formula & case & functional & mean NN distance [angstrom] & separation of the outermost nuclei along the surface normal [angstrom] & average Ga-site bond length (6 nearest neighbors) [angstrom] \\
\hline
Bi2Ga4Se6Te3 & sheet, on the lattice of Bi2Sb4Se6Te3 & GGA-PBE & 2.664 & 7.040 & 2.893 \\